DFT results

gaseous BBr3⁺, doublet, cation of: boron tribromide by ωB97X-D3(BJ) => shortest B–Br bond length (central atom to ligand) 1.816 angstrom, longest B–Br distance from the central atom to a ligand 1.916 angstrom, minimum Br-B-Br angle 96 deg, max. bond angle Br-B-Br 132 deg